{"formula": "amorphous indium gallium zinc oxide with an atomic ratio of In:Ga:Zn = 2:1:3", "case": "Ga atom (bonded to 4 O; 3.47 Å from the defect) at interstitial H (charge -1; as H on metal; nearest metals Zn at 1.7 Å, In at 1.9 Å, Zn at 2.9 Å, Zn at 3.4 Å and Ga at 3.5 Å)", "xc": "DFT (r2SCAN)", "remark": "not checked against measurements; a learned potential made the glass; usually not the lowest form at this charge; includes a lasting rearrangement of the glass; without the cell's charged background, about 0.2 eV higher per unit of positive charge; with the core hole its sign may differ", "Ga 1s XPS binding energy shift (initial-state approximation) referenced to the mean of all Ga sites in the defect-free film [eV]": 0.12, "Ga 1s BE shift (initial state only, same atom, defective minus pristine) [eV]": -0.03}
{"formula": "reaction of Ti(CH3CH(CH3)O)4 with BH3 in the gas phase to give TiH(CH3CH(CH3)O)3 and BH2OCH(CH3)2", "xc": "ωB97X-D3(BJ)", "r(Ti–H) for the bond formed in the first product [Å]": 1.70, "Mayer bond order of the first product's new titanium–hydrogen bond": 0.95, "charge on Ti in the first product from Hirshfeld population analysis [e]": 0.54, "newly formed B–O bond distance in product 2 [Å]": 1.34, "B–O Mayer bond order in the second product (new bond)": 1.39, "Hirshfeld charge of the boron atom in the second product [e]": 0.18}
{"formula": "HfZrO4", "sg": "Pc", "case": "Ta–vacancy defect pair (Ta(Hf)–V(O)), polar orthorhombic phase, Hf and Zr in alternate (001) planes, charge -2, spin 1/2, on the O site with 1 Hf and 2 Zr at a mean 2.11 Å, about C1 symmetry, nucleus: Zr with 6 O at 2.16 to 2.46 Å and 1 Ta at 2.83 Å, 2.83 Å from the atom with the most spin", "xc": "hybrid DFT (HSE06)", "remark": "not checked against measurements", "e²qQ/h (⁹¹Zr) [MHz]": -47.5, "EFG asymmetry parameter η": 0.82}
{"formula": "beta-SiC", "case": "P–vacancy defect pair (P(Si)–V(C)), 3C polytype, charge 0, spin 1/2, about Cs symmetry, nucleus: Si with 3 C at 1.87 to 1.89 Å, with the most spin", "xc": "hybrid DFT (HSE06)", "remark": "the isotropic part lacks core polarization", "A_iso(²⁹Si) [MHz]": -353, "²⁹Si anisotropic HFCC A_aniso (A∥ = A_iso + 2A_aniso) [MHz]": -43.0}
{"formula": "SiHCl2 on CoSi(100) (Co/Si termination) precovered by 1,4-diisopropyl-1,4-diazabutadiene at 0.6 per nm²", "case": "1.56 nm² cell, iPr-dad: 1,4-diisopropyl-1,4-diazabutadiene", "xc": "RPBE//rev-vdW-DF2", "remark": "the same calculation in rev-vdW-DF2 missed its lab check on clean surfaces; the clean surface's cell may differ in width", "change in adsorption energy relative to the clean surface (positive = weaker binding) [eV]": 0.10}
{"formula": "intermediate 1 for Si-N cleavage of Si(NH2)2(OH)-NHSiH3 (Si3N4 cluster model) by H3PO4 in aqueous solution", "case": "4 further explicit waters, etchant at 1 mol/L, associative path; at this point: adduct", "xc": "ωB97M-V/SMD//B3LYP-D4", "Wiberg bond order between the central Si and the leaving N": 0.77, "q_IAO(central Si) [e]": 1.76, "leaving-nitrogen IAO charge [e]": -1.18}
{"formula": "Ge(111), with one Cl on each top Ge atom", "case": "etch step (*Ge)GeCl3 + *Ge-Cl → *Ge-*Ge + GeCl4(g), where the two that stay were already bonded before the step (GeCl4 leaving, with a neighbour's Cl; once the site has reacted with 2 HCl), 1.25 nm² cell", "xc": "HSE06-D3(BJ)//r2SCAN+rVV10 with a ωB97M-V cluster correction", "remark": "r2SCAN+rVV10 missed its lab check on desorption; includes the strain of a crowded layer", "overall reaction energy to the desorbed products [eV]": 0.32}
{"formula": "splitting of surface-bound C6H6 into surface-bound cyclo[CCHCHCHCHCH] and one H adatom on the (100) face of iridium", "xc": "r2SCAN+rVV10//rev-vdW-DF2", "remark": "not checked against measurements", "ΔE of reaction with adsorbates at infinite separation [eV]": 0.60}
{"formula": "clean (001)-oriented C54 TiSi2 surface", "case": "C atom (bonded to H, 2 C and Zr; one of 5 alike) of intact adsorbed ZrCp(NMe2)3, adsorbed at a surface density of 0.64 × 10¹⁴ per cm²", "xc": "RPBE ΔSCF on r2SCAN+rVV10 geometries", "remark": "not checked against measurements; the thin slab distorts; the surface is metastable, as it has a lower form; at best metastable, as a reacted form is lower; a charge-transfer final state, so the main line may lie higher", "core-level C 1s binding-energy shift (relative to C bonded to H, 2 C and Zr in gaseous ZrCp(NMe2)3, after adding the adsorbate-free surface's work function) [eV]": -0.89}
{"formula": "monoclinic HfO2", "sg": "P21/c", "case": "F on O's site next to Ti on Hf's site, charge 0, spin 1/2, on the O site with 3 Hf at a mean 2.08 Å, about C1 symmetry, nucleus: O with 1 Ti at 2.00 Å and 2 Hf at 2.04 to 2.11 Å, 2.0 Å from the atom with the most spin", "xc": "PBEsol on HSE06 geometries", "isotropic ¹⁷O HFCC [MHz]": 5.07, "anisotropic ¹⁷O hyperfine coupling constant b (A∥ = a + 2b) [MHz]": -0.81, "¹⁷O nuclear quadrupole coupling e²Qq/h [MHz]": -0.89, "Voronoi atomic spin population ρ [electrons]": 0.007}
{"formula": "Ni(CO)4* → Ni(CO)3* + CO* on Al-terminated Ni2Al3(10-11)", "xc": "harmonic transition-state theory on RPBE//rev-vdW-DF2", "remark": "a bond is so stretched that an adsorbate may be little more than its pieces", "log₁₀(k_−1/s⁻¹), reverse step, per site with θ = 1 for each reacting adsorbate, T = 300 °C": 2.8}
{"formula": "O at an interstitial site near the interface between (001)-oriented silicon and its SiO2 overlayer in model 2", "case": "0.1 Å into the Si from interface 1, bonded to 2 Si at charge 0, Fermi level at the VBM of Si, against O2 molecules", "xc": "DFT (r2SCAN)", "remark": "one site in one model; not checked against measurements", "formation energy (q = 0) [eV]": -4.00}